{"formula": "hexagonal cobalt (Co)", "sg": "#194", "case": "freestanding [10-10]-oriented nanowire, 1.19 nm in diameter,, 46 atoms per repeat", "xc": "RPBE on rescaled PBEsol geometries", "remark": "a lower magnetic state may have been missed", "density of states at the Fermi level [states/(eV atom)]": 0.970}
{"formula": "copper diffusion along the coincidence-site-lattice interface between iridium (111) and titanium-terminated TiN(111)", "case": "matched at 16:13 surface cells, rotated by 13.9°, TiN strained by 0.8% and 0.8%", "xc": "RPBE", "remark": "the same calculation in r2SCAN missed its lab check; an idealized interface", "energy penalty for substitutional occupancy by Cu relative to its most stable state there [eV]": 0.00}
{"formula": "gas-phase protonolysis CpRh(C2H4)2 + CH3CH2OH → Rh(CH3CH2O)(C2H4)2 + CpH", "xc": "transition-state theory with Eckart tunneling on r2SCAN-D4//ωB97X-D3(BJ)", "remark": "the same calculation in ωB97M-V missed its lab check on rates", "log₁₀ of the second-order rate constant (cm³ molecule⁻¹ s⁻¹) in the infinite-pressure limit at 100 °C": -30.6, "log₁₀ of the second-order rate constant (cm³ molecule⁻¹ s⁻¹) in the infinite-pressure limit at 200 °C": -27.3, "log₁₀ of the second-order rate constant (cm³ molecule⁻¹ s⁻¹) in the infinite-pressure limit at 300 °C": -25.3, "log₁₀ of the second-order rate constant (cm³ molecule⁻¹ s⁻¹) in the infinite-pressure limit at 400 °C": -23.8}
{"formula": "gaseous MgH(NEt2)⁺", "case": "doublet, cation of: (diethylamido)hydridomagnesium", "xc": "ωB97X-D3(BJ)", "zero-point vibrational energy (ZPVE) [eV]": 3.866}